Task: estimate the DFT (PBEsol) result for H at the Σ7 (321)[-111] symmetric tilt grain boundary in bcc W (one solute atom per 0.94 nm²) (remark: only its sign in r2SCAN was checked against measurements).
Answer: Rice-Wang change in the work of separation per solute atom (negative if embrittling) (solute at its most stable site on either fracture surface) -0.82 eV

Q: What does RPBE+D4 give for substitutional Ti on the Al sublattice at the Al3Sc(111)/bilayer graphene coincidence interface (a single solute atom per 0.87 nm², 3:16 in-plane cell ratio, misoriented by 30°, graphene strained 1.8%/1.8%) (remark: the same calculation in r2SCAN missed its lab check; an idealized interface, with no sites tried inside the graphene)?
A: The Rice-Wang change in the work of separation per solute atom (negative if embrittling) (solute on the Al3Sc fracture surface) is 0.02 eV.

Q: What does RPBE give for Rh-segregated Cu(111)/Ru(0001) coincidence interface (one impurity atom per 0.72 nm², near-coincidence match of 13:12 surface cells, in-plane rotation 16.1°, misfit accommodated by straining the ruthenium -2.7% and -2.7%) (remark: the same calculation in r2SCAN missed its lab check; an idealized interface, with no sites tried inside the Ru; the conductor would break within itself first)?
A: The Rice-Wang change in the work of separation per solute atom (negative if embrittling) (solute on the Ru fracture surface) is 0.77 eV.

Q: What does DFT (PBEsol) give for Ti on the Al site at the Σ11 (113)[1-10] symmetric tilt grain boundary in L1_2 Al3Sc (one segregated atom for every 1.11 nm² of boundary) (remark: not checked against measurements)?
A: The Rice-Wang change in the work of separation per solute atom (negative if embrittling) (solute left where the cleavage finds it) is 1.42 eV.

Task: estimate the RPBE result for In at the Σ7 [-111] symmetric tilt boundary with a (321) boundary plane in bcc Mo (one segregated atom for every 0.93 nm² of boundary) (remark: only its sign in r2SCAN was checked against measurements).
Answer: Rice-Wang change in the work of separation per solute atom (negative if embrittling) (solute at its most stable site on either fracture surface) -1.50 eV

Q: What does r2SCAN meta-GGA give for Ru substituting for Al at the NiAl(110)/Ta-terminated WC-type TaN(0001) coincidence interface (area per solute 1.51 nm², supercell with 13:20 surface cells, rotation angle 16.1°, in-plane strains in TaN of 1.5% and -0.6%) (remark: this method missed its lab check; an idealized interface, with no sites tried inside the TaN; the host has moments that may be an artifact; the conductor would break within itself first)?
A: The Rice-Wang change in the work of separation per solute atom (negative if embrittling) (solute on the TaN fracture surface) is 1.68 eV and the change in the work of separation per area (solute on the TaN fracture surface) is 0.18 J/m².

Task: estimate the RPBE result for Ag at the coincidence interface of Mo(110) with β-Si3N4(0001) (one solute atom per 1.05 nm², matched at 15:2 surface cells, rotated by 19.5°, Si3N4 strained by 3.6% and 1.5%) (remark: the same calculation in r2SCAN missed its lab check; an idealized interface, with no sites tried inside the Si3N4; the fracture surfaces are metastable; the parted face has a broken bond, near which the guest sits; includes a transfer of charge that parted faces wouldn't have).
Answer: Rice-Wang change in the work of separation per solute atom (negative if embrittling) (solute on the Si3N4 fracture surface) -0.62 eV

Q: What does DFT (PBEsol) give for Zr-segregated Cu(111)/wz-AlN(0001) coincidence interface, Al-terminated (area per solute 0.72 nm², supercell with 13:9 surface cells, rotation angle 13.9°, in-plane strains in AlN of -2.2% and -2.2%) (remark: the same calculation in r2SCAN missed its lab check; an idealized interface, with no sites tried inside the AlN; the conductor would break within itself first)?
A: The Rice-Wang change in the work of separation per solute atom (negative if embrittling) (solute on the Cu fracture surface) is 0.09 eV.